Q: What does rev-vdW-DF2 give for Si diffusion away from the bulk at the Al-terminated Al3Ti(110) surface (Si areal density 1.4 nm⁻², from the energetically preferred site 2.15–5 Å below the surface to that in the top 2.15 Å) (remark: not checked against measurements; metastable, as a structure with a displaced host atom lies over 1 eV lower; the saddle leads to a state with a displaced host atom; not the effective barrier, as the route passes a lower minimum that would trap the atom)?
A: The energy of the saddle point relative to the starting site (without zero-point energy) is 0.75 eV.

Q: What does HSE06 on r2SCAN geometries give for a Zn atom (neighbours O at 1.89, 1.90, 2.07 and 2.12 Å; nearest metal Zn at 2.89 Å; 2.42 Å from the defect) at interstitial H (charge +1; as a hydroxyl; nearest metals Zn at 2.4 Å, Zn at 2.5 Å, In at 2.7 Å, In at 2.7 Å and Zn at 3.0 Å) in amorphous In-Zn-O with In:Zn = 1:2 (remark: such values missed their lab check; a learned potential made the glass)?
A: The quadrupole coupling C_Q of ⁶⁷Zn is -31.4 MHz and the field-gradient asymmetry η is 0.36.

Task: estimate the r2SCAN+rVV10//rev-vdW-DF2 result for the reaction Mo(N(CH3)2)3(NH3)* → Mo(N(CH3)2)3(NH2)* + H* on Mo/N-terminated β-Mo2N(001) (remark: the same calculation in rev-vdW-DF2 missed its lab check; may include the slab's own magnetism; the barrier may be too low, as DFT didn't follow the whole path).
Answer: activation barrier from the adsorbed reactant 0.82 eV

Task: estimate the HISS result for Ti on the La site (Ti_La) in hexagonal La2O3 (net spin moment: 0 μB for charge +1, 1 μB for charge 0) (remark: such values missed their lab check).
Answer: vertical photoionization energy (electron release from charge 0) 3.26 eV

Q: What does r2SCAN+rVV10 give for the band of the rock of CH3 bonded to Si (mixed with the rock of CH3 bonded to Ru and Si; one mode per cell) at the reacting site after the step SiHMe3 → SiMe3* + H* on bare Ru(0001) (1.0 nm² cell) (remark: such values missed their lab check in r2SCAN+rVV10; the product may have lower forms)?
A: The harmonic wavenumber is 822 cm-1 and the harmonic wavenumber with D in place of H is 659 cm-1.

Q: What does HSE06-D3(BJ) give for the band of the O-H stretch of weakly hydrogen-bonded OH bonded to Si (the lower in wavenumber of 2 such; 2 modes per cell) at the reacting site before the step O-H* + HfI4 → O-HfI3* + HI on α-cristobalite SiO2(101) slab bearing 4.9 single silanols (≡Si-OH) per square nanometer of surface (simulation cell of 1.6 nm²) (remark: such values missed their lab check in r2SCAN+rVV10)?
A: The harmonic wavenumber (intensity-weighted mean) is 3777 cm-1.

Q: What does r2SCAN on HSE06 geometries give for Cd on Ga's site next to P on N's site in wurtzite GaN in P63mc (charge 0, spin 1/2, about Cs symmetry, nucleus: Ga with 4 N at 1.93 to 1.95 Å, 4.91 Å from the atom with the most spin, mean of 2 alike)?
A: The quadrupole coupling eQVzz/h of ⁶⁹Ga is -5.44 MHz and the net spin on the atom (in its Voronoi cell) is 0.004 electrons.

Q: What does r2SCAN+rVV10 give for the etch step F2(g) → F (on a further Ge and a further Ge) + F (on the site's own Ge), with the surface's Ge-Ge parted (the first reaction of F2 near the Ge-Si back bond of (*Ge)(*Si)GeF2; once the site has reacted with 1 F2) on Si0.5Ge0.5(100)-2×1 with one F saturating the dangling bond of each dimer atom (at a site with one Ge that starts bonded to F at 1.72, F at 1.78, Si at 2.40 and Ge at 2.43 Å, 1.22 nm² cell) (remark: its k-points omit Γ, so the gap may be too wide; one random arrangement of the alloy)?
A: The calculated gap of the thin slab with its surface states (before the step) is 1.49 eV and the calculated gap of the thin slab with its surface states (with the products adsorbed) is 1.17 eV.

Q: What does ωB97M-V/SMD//B3LYP-D4 with 12 explicit outer waters give for the aqueous equilibrium [Mn(H2O)6]²⁺ + C10H12N2O8⁴⁻ ⇌ [Mn(C10H12N2O8)(H2O)]²⁻ + 5 H2O (ligand, in any protonation state: ethylenediaminetetraacetate) (remark: this method missed its lab check; the method's mean absolute error on like measurements is 2.5 log units)?
A: The log10 of the binding constant at 25 °C is 29.8 and the standard Gibbs energy of reaction at 25 °C is -170.3 kJ/mol.

Task: estimate the r2SCAN-D4/SMD//B3LYP-D4 result for the aqueous cleavage of the Si-O bond of Si(OH)3-OC(O)CH3 (a cluster model of deposited SiO2) by H3PO4 (3 additional explicit water molecules, 1 M etchant, associative mechanism) (remark: this method missed its lab check; the change with temperature is unreliable).
Answer: log10 of the Eyring rate per bond in s⁻¹ (80 °C, 1 mol/L of etchant) 6.7 and log10 of the Eyring rate per bond in s⁻¹ (160 °C, 1 mol/L of etchant) 5.7

Q: What does r2SCAN+rVV10 give for the band of the antisymmetric C-H stretch of CH3 bonded to N (2 modes per cell) at the reacting site after the step SiMe3(NMe2) → SiMe3* + NMe2* on bare Cu(111) (0.9 nm² cell) (remark: such values missed their lab check in r2SCAN+rVV10; the product may have lower forms)?
A: The harmonic wavenumber (intensity-weighted mean) is 3004 cm-1, the anharmonic wavenumber (Morse estimate) is 2854 cm-1 and the harmonic wavenumber with D in place of H is 2225 cm-1.

Task: estimate the RPBE on rescaled r2SCAN geometries result for an interstitial S atom (S_i) in tetragonal MoSi2 in I4/mmm (preferred site, S with 3 Si and 3 Mo as neighbors, host Si displaced from regular lattice positions, H2S as S source and H2 as by-product) (remark: not checked against measurements).
Answer: solution energy (without zero-point energy) 6.56 eV and solution energy (with zero-point energy from r2SCAN) 6.50 eV

Task: estimate the HSE06 hybrid DFT result for the W-Al pair (W_Hf–Al_Zr) in HfZrO4 in Pc (polar orthorhombic phase, Hf and Zr in alternate (001) planes, charge +2, spin 1/2, about C1 symmetry, nucleus: W with 7 O at 1.83 to 2.20 Å, part of the defect, 3.27 Å from the atom with the most spin).
Answer: net spin on the atom (in its Voronoi cell) -0.002 electrons and net d spin on the atom (in its PAW sphere) -0.002 electrons

Task: estimate the r2SCAN+rVV10 result for a C atom (in CH3S; bonded to 3 H and S) of reacted MeSH (split into CH3S (on Rh) and H (on Rh)) on bare Rh(111) (coverage 1.01 per nm²) (remark: other products may be lower).
Answer: bond length C-H 1.09 Å, bond length C-S 1.81 Å and height above the adsorbate-free surface's top heavy atom 3.4 Å

Q: What does harmonic transition-state theory on rev-vdW-DF2 give for decomposition of adsorbed Co(CH2CCH2)(CO)2 to adsorbed Co(CH2CCH2)(CO) and adsorbed CO on the Co(0001) surface (remark: this method missed its lab check on barriers; the saddle has no imaginary mode on a rigid slab; an earlier saddle may be higher)?
A: The log10 of the forward rate constant in s⁻¹ (200 °C) is 12.2, the log10 of the forward rate constant in s⁻¹ (300 °C) is 12.4, the log10 of the forward rate constant in s⁻¹ (400 °C) is 12.5 and the log10 of the backward rate constant in s⁻¹ (300 °C, per site at unit coverages) is 9.7.

Q: What does r2SCAN on HSE06 geometries give for substitutional Pt (Pt_C) in diamond (C) (charge -1, spin 3/2, about Td symmetry, nucleus: C with 4 C at 1.52 to 1.55 Å, 3.94 Å from the atom with the most spin, mean of 12 alike) (remark: in a test radical the isotropic part was over 25% off the all-electron value)?
A: The isotropic ¹³C hyperfine coupling a is 15.3 MHz and the axial ¹³C hyperfine coupling b (A∥ = a + 2b) is 1.23 MHz.

Q: What does r2SCAN on r2SCAN+rVV10 geometries give for a surface O atom (bonded to H and Sn, and to In of the adsorbate; 0.1 Å above the adsorbate-free surface's top heavy atom; one of 2 alike) beside the adsorbed product of the step O-H* + O-InMe2* → (O)2InMe* + CH4 (earlier: InMe3 binds at O-H and loses Me as CH4) on hydroxylated rutile SnO2(110) (OH_t 4.7 nm⁻², OH_br 4.7 nm⁻²) (surface concentration Γ = 0.78 nm⁻²) (remark: the product may have lower forms)?
A: The Bader charge of O (ground state) is -1.28 e, the Bader charge of O (with the core hole, counting its charge) is -0.80 e and the range of the initial-state O 1s shifts over the like atoms (highest less lowest) is 0.21 eV.

Task: estimate the RPBE//rev-vdW-DF2 result for the reaction [CH3][N]1[SiH]2[N]([CH3])[C]12[CH3]* → [CH3][N]1[Si]2[N]([CH3])[C]12[CH3]* + H* on Ni/Si-terminated NiSi(010) (axes b < a < c) (remark: a pose with a barely broken bond is lower; it probably has a faster way to split; the top lies below the separated reactants or products).
Answer: activation barrier from the adsorbed reactant -0.15 eV

Task: estimate the r2SCAN+rVV10 result for layered hexagonal (held flat) AlN with Mg on 25% of the cation sites and Zr on 25% of the cation sites, with the dopants confined to every second basal plane (stress-free, Al24Mg12Zr12N48 cell).
Answer: mean Bader charge of Mg 1.71 e, mean Bader charge of Al 2.48 e, mean Bader charge of Zr 2.34 e and mean Bader charge of N -2.25 e

Q: What does r2SCAN with a full core hole give for the O atom (of those within 4 Å) whose 1s level changes most at an O vacancy (charge 0) in amorphous indium gallium zinc oxide with an atomic ratio of In:Ga:Zn = 1:3:2 (remark: such values missed their lab check; a learned potential made the glass; some sites include a lasting rearrangement of the glass)?
A: The onset of the O K-edge absorption (where the cross-section reaches 0.25 Mb, with 1 eV broadening, calibrated to ZnO's measured peak, mean over the 4 sites where it's bonded to 1 In, 2 Ga and 1 Zn) is 532.24 eV, the onset of the O K-edge absorption (where the cross-section reaches 0.25 Mb, with 1 eV broadening, calibrated to ZnO's measured peak, mean over the 3 sites where it's bonded to 1 In, 1 Ga and 1 Zn) is 532.02 eV, the centroid of the O K-edge absorption (over 528 to 548 eV, with 1 eV broadening, calibrated to ZnO's measured peak, mean over 32 sites) is 538.68 eV, the centroid of the O K-edge absorption (over 528 to 548 eV, with 1 eV broadening, calibrated to ZnO's measured peak, lowest of 32 sites) is 538.27 eV and the centroid of the O K-edge absorption (over 528 to 548 eV, with 1 eV broadening, calibrated to ZnO's measured peak, highest of 32 sites) is 539.21 eV.

Task: estimate the ωB97X-D3(BJ) result for the transition state for the gas-phase ligand-exchange reaction NiHCl + SiH4 → NiH2 + SiH3Cl (reaction in the triplet state).
Answer: Si-Cl distance (forming bond) 2.33 Å and Si-Cl Mayer bond order (forming bond) 0.63

Task: estimate the ωB97M-V/SMD//B3LYP-D4 result for the aqueous cleavage of the Si-N bond of Si(OSi(OH)3)(OH)2-NHSiH3 (a cluster model of nitride with silica on it) by H2PO4⁻ (3 additional explicit water molecules, 1 M etchant, associative mechanism) (remark: this method missed its lab check).
Answer: electronic energy of the reactant complex relative to the separated reactants -82.1 kJ/mol, electronic energy of the first transition state relative to the separated reactants (Si-O forms) -47.0 kJ/mol, electronic energy of the intermediate relative to the separated reactants (adduct) -99.5 kJ/mol, electronic energy of the second transition state relative to the separated reactants (Si-N breaks) -79.1 kJ/mol and electronic energy of the product complex relative to the separated reactants -116.1 kJ/mol

Q: What does HSE06 on r2SCAN geometries give for a Ga atom (bonded to 4 O; 3.81 Å from the defect) at an O vacancy holding one H (charge -1; as H on metal; the missing O was bonded to 1 In, 1 Ga and 1 Zn; nearest metals Ga at 1.6 Å, In at 1.9 Å, Zn at 1.9 Å, Ga at 3.2 Å and In at 3.5 Å) in InGaZnO4 quenched into the amorphous state at 3 K ps⁻¹ (remark: such values missed their lab check; a learned potential made the glass; metals trap two of the electrons, and in HSE06 such forms are almost never as stable as charge +1; includes a lasting rearrangement of the glass)?
A: The quadrupole coupling C_Q of ⁷¹Ga is -10.5 MHz.

Q: What does PBEsol on HSE06 geometries give for an O vacancy (charge 0; 0.4 Å into the amorphous HfSiO4 from the interface; nearest its centre are Si at 1.3 Å, Hf at 1.6 Å and O at 2.1 Å) in a stack of HfSiO4/Si(001) interface (remark: atoms' shifts narrowly missed their lab check; one small model of the interface)?
A: The initial-state Si 2p binding-energy shift caused by the defect (one atom 3.9 Å from the defect's centre) is 0.05 eV, the initial-state Si 2p binding-energy shift caused by the defect (one atom 4.1 Å from the defect's centre) is -0.10 eV, the initial-state O 1s binding-energy shift caused by the defect (one atom 4.1 Å from the defect's centre) is -0.05 eV and the initial-state Hf 4f binding-energy shift caused by the defect (one atom 4.1 Å from the defect's centre) is 0.06 eV.